DFT results

Calculations on the O interstitial adjacent to a Mg-for-Si substitution in 4H-SiC (P6₃mc) (4H polytype, charge state 0, point group Cs) with r²SCAN yield an O-C bond distance at the defect site of 1.317 Å and a total spin moment m_spin of 0 μ_B.
With HSE06, we obtain for the In vacancy in monoclinic InGaZnO₄ (P2/m) (Ga and Zn ordered in rows, charge 0, spin 1/2, on the In site with 6 O at a mean 2.19 Å, about C1 symmetry, nucleus: O with 2 Ga at 1.87 to 1.91 Å and 1 Zn at 2.00 Å, 2.76 Å from the atom with the most spin) (remark: the state is in doubt) an isotropic hyperfine interaction with the oxygen-17 nucleus of -4.00 MHz, an axial component of the ¹⁷O hyperfine tensor, (A∥ − A_iso)/2 of -3.02 MHz, a ¹⁷O nuclear quadrupole coupling e²Qq/h of 5.17 MHz, an electric field gradient asymmetry parameter of 0.67, a spin density integrated over the atom's Voronoi cell of 0.015 electrons and a s-orbital spin population in the atom's PAW sphere of 0.001 electrons.
With ωB97M-V//ωB97X-D3(BJ), we obtain for gaseous CoCp(N2) (name: (cyclopentadienyl)(dinitrogen)cobalt) a 2S+1 (ground state) of 3.
With r2SCAN+rVV10, we obtain for the Ir(111)/wz-Zn₀.₆₇Mg₀.₃₃O(0001)/Ir(111) heterostructure under short-circuit conditions (thickness 8 cation layers, zigzag-chain ordering of the minority cation, fcc-Ir strained to the film's in-plane lattice, single domain, abrupt interfaces, P pointing from the first layer to the last) (remark: not checked against measurements) a plane-resolved DOS at E = EF in cation plane no. 7 of 0.0095 per eV per cation and a plane-resolved DOS at E = EF in cation plane no. 8 of 0.049 per eV per cation.
With r2SCAN-D4//rev-vdW-DF2, we obtain for solid Zn(C8H14NO2)2 (C8H14NO2 has SMILES CCCN=C(C)C=C([O-])OC) (molecular solid, P-1, 2 f.u. per primitive cell) (remark: the same calculation in rev-vdW-DF2 missed its lab check on differences between like compounds; melting and decomposition are ignored; this method overstates metal-organics' vapor pressures, on average over tenfold) a log10 of the 25 °C saturation vapor pressure in Pa of -3.8, a log10 of the 125 °C saturation vapor pressure in Pa of 2.0, a log10 of the 175 °C saturation vapor pressure in Pa of 3.9, a log10 of the 225 °C saturation vapor pressure in Pa of 5.4 and a subl. temp. (VP = 1 mmHg) of 402 K.
Calculations on the gas-phase oxidative addition Ir(MeCp) + NH3 → IrH(MeCp)(NH2) with transition-state theory with Eckart tunneling on PW6B95-D3(BJ)//ωB97X-D3(BJ) (remark: the same calculation in ωB97M-V missed its lab check on rates; in ωB97M-V at 300 °C it's limited by collisions, so only an upper bound; needs a change of spin, so may be far slower; overstated, as the saddle lies below the reactants; may be far slower at low pressure; strong spin-orbit coupling is left out) yield a base-10 logarithm of the bimolecular rate constant in cm³ molecule⁻¹ s⁻¹ for the triplet path at 100 °C in the high-pressure limit of -9.3, a base-10 logarithm of the bimolecular rate constant in cm³ molecule⁻¹ s⁻¹ for the triplet path at 200 °C in the high-pressure limit of -9.2, a base-10 logarithm of the bimolecular rate constant in cm³ molecule⁻¹ s⁻¹ for the triplet path at 300 °C in the high-pressure limit of -9.2 and a base-10 logarithm of the bimolecular rate constant in cm³ molecule⁻¹ s⁻¹ for the triplet path at 400 °C in the high-pressure limit of -9.2.
With ωB97M-V//ωB97X-D3(BJ), we obtain for the gas-phase dissociative electron attachment e⁻ + Sn(allyl)Me3 → SnMe3⁻ + allyl (remark: not checked against measurements) a thermodynamic threshold (T = 0 K) of 0.78 eV.
Calculations on the P42/nmc tetragonal modification of ZrO₂ (in-plane lattice fixed to the polar phase's (111) plane at +3% biaxial strain, most stable orientation of this phase) with LDA (remark: the same calculation in r2SCAN+rVV10 missed its lab check; functionals disagree widely) yield a ⟨ε^S⟩, static relative permittivity of 72.7, a static ε^S33 in the film frame, fourfold axis at ~55° to the film normal of 27.1, a minimum principal static dielectric constant (clamped, constant strain) of 18.5, an intermediate principal value of the clamped static dielectric tensor of 35.4 and a largest principal low-frequency dielectric constant, clamped (fixed strain) of 164.2.
With harmonic transition-state theory on RPBE//rev-vdW-DF2, we obtain for the reaction Al(CH3)* → Al* + CH3* on Cu(111) a decadic logarithm of the forward rate coefficient in s⁻¹ at 200 °C of -6.4, a decadic logarithm of the forward rate coefficient in s⁻¹ at 300 °C of -3.1, a decadic logarithm of the forward rate coefficient in s⁻¹ at 400 °C of -0.8 and a log10 kb (s⁻¹ per site, unit coverages) at 300 °C of 11.7.
Calculations on the Si-O bond-breaking step for hydridosilsesquioxane (cluster model SiH₂(OH)-OSiH₃) reacting with OH⁻ in water (3 additional explicit water molecules, 1 M etchant, associative mechanism) with ωB97M-V/SMD//B3LYP-D4 (remark: this method missed its lab check) yield a gas-phase electronic component of the free-energy barrier at 25 °C of 41.7 kJ/mol, a continuum solvation contribution to the Gibbs energy of activation at 25 °C of 12.4 kJ/mol, a zero-point correction to the Gibbs free energy barrier at 25 °C of -9.0 kJ/mol, a thermal enthalpy component of the free energy barrier at 25 °C of -4.2 kJ/mol and an entropy term (-TΔS) of the free energy barrier at 25 °C of 7.9 kJ/mol.
With RPBE//r2SCAN+rVV10, we obtain for the reaction Ge2H6(g) → GeH3* + GeH3* (dissociative adsorption; the two halves go to facing atoms of two dimer rows) at whichever two nearby dimer atoms give the lowest path (bare Si and bare Si) on clean Si(001)-2×1, calculated in a cell of four dimers (1.18 nm² cell) (remark: not checked against measurements; a state with two lone dangling bonds may have a lower, spin-polarized form; its electronic state is in doubt) a reaction energy relative to the separated reactants of -1.23 eV.
With GGA-PBEsol, we obtain for a random distribution of aluminum vacancies in tetragonal Al₃Ti (I4/mmm) (D0₂₂ structure, 6.2 defects per 100 lattice sites, i.e. 8% of the Al sublattice) a density of 3.30 g cm⁻³ and a volume change relative to the perfect crystal with the same number of lattice sites (uncertainty at least 0.5 percentage points) of -1.3 %.
With transition-state theory with Eckart tunneling on r2SCAN-D4//ωB97X-D3(BJ), we obtain for the gas-phase abstraction Si(CH3)3(N(CH3)2) + CH3 → Si(CH3)3(N(CH2)(CH3)) + CH4 a log₁₀ of the second-order rate constant (cm³ molecule⁻¹ s⁻¹) in the infinite-pressure limit at 100 °C of -14.8, a log₁₀ of the second-order rate constant (cm³ molecule⁻¹ s⁻¹) in the infinite-pressure limit at 200 °C of -14.4, a log₁₀ of the second-order rate constant (cm³ molecule⁻¹ s⁻¹) in the infinite-pressure limit at 300 °C of -14.1 and a log₁₀ of the second-order rate constant (cm³ molecule⁻¹ s⁻¹) in the infinite-pressure limit at 400 °C of -13.9.
Calculations on a pair of neutral Cr and As atoms in vacuum (head-on approach along the lowest potential curve found, at the stated c.m. energy) with scalar-relativistic Hartree-Fock (remark: not checked against measurements) yield a minimum approach distance at an energy of 1 eV of 2.077 Å, a minimum approach distance at an energy of 3 eV of 1.881 Å, a minimum approach distance at an energy of 10 eV of 1.598 Å, a minimum approach distance at an energy of 30 eV of 1.308 Å, a minimum approach distance at an energy of 100 eV of 1.027 Å and a minimum approach distance at an energy of 300 eV of 0.781 Å.
Calculations on wurtzite ZnO containing 50 at.% calcium relative to total cations (0 GPa, Zn₂₄Ca₂₄O₄₈ quasirandom supercell, single configuration) with r2SCAN+rVV10 (remark: not checked against measurements) yield a lattice parameter a of 3.605 Å and a c of 4.944 Å.
Calculations on V_Ga–3H near the a-Al₂O₃/a-InGa₃Zn₂O₈ interface (in the amorphous InGa₃Zn₂O₈, 2.2 Å away from interface 1) with HISS (remark: one site in one model; includes a wider rearrangement of the stack; the same calculation in HSE06 missed its lab check) yield an E(+3/+2) − EV, with EV of amorphous InGa₃Zn₂O₈ of 1.42 eV and an E(+2/0) − EV, with EV of amorphous InGa₃Zn₂O₈ of 1.80 eV.